Computed values

MACE-MPA-0 (machine-learned potential) gives Cu8In6Sn6BiSb3 (Pm) a formation enthalpy of 0.03 eV/atom. MACE-MPA-0 (machine-learned potential) gives Hf4Bi2SbP (P-3m1) a C44 of 91.86 GPa and a νH of 0.305. r2SCAN meta-GGA gives a manganese-on-molybdenum substitution (MnMo) in zinc molybdate (P2/c, #13) (1 in every 4 substituted) a calculated HOMO-LUMO gap of 0.230 eV. PET-OMat-S (machine-learned potential) predicts that HfNbAg intermetallic (P4/nmm, #129) (remark: without LO-TO splitting) has a top zone-centre optical mode of 216 cm^-1. r2SCAN meta-GGA gives the (001) facet of IrNi intermetallic (I4₁/amd, #141) (9.3 Å thick film) an average nearest-neighbor distance of 2.557 Å, a slab thickness between the outermost nuclei of 7.430 Å and a closest atom–atom distance of 2.543 Å. HSE06 hybrid DFT gives the (100) surface of In6PSb5 (C2) (20.4 Å film) (remark: doubtful: it includes the strain energy of another functional's geometry) a surface energy of 0.41 J m⁻². r2SCAN meta-GGA predicts that a tantalum-on-chromium substitution (TaCr) in FrCrN₂ (francium chromium nitride) (Fd-3m, #227) (1 in every 8 substituted) has a density of electronic states g(E) within roughly 0.4 eV on either side of the Fermi level of 0.405 states/eV per atom. r2SCAN meta-GGA gives Y₂Pt₂Ga intermetallic (P4/mbm, #127) an average volume per atom of 21.1 Å3/atom. r2SCAN meta-GGA gives Ru₂Co₃Ni intermetallic (P3m1, #156) a magnetization M of 1.00 μB/atom. r2SCAN meta-GGA gives a neutral Zn vacancy (14-fold site) in Rh2AgZn3 (Cmmm) (24-atom cell, from the pure elements) an E_form of 2.32 eV. BEEF-vdW predicts that a neutral Sc vacancy in Sc2SbBi (R-3m) (28-atom cell, from the pure elements) (remark: doubtful: it includes the strain energy of another functional's geometry) has an E_form of 2.84 eV. DFT (PBEsol) gives an aluminum-on-germanium substitution (AlGe) in Sc₂GeSe₄ (I4₁/amd, #141) (1 in every 4 substituted) a substitution energy E_sub of -1.01 eV.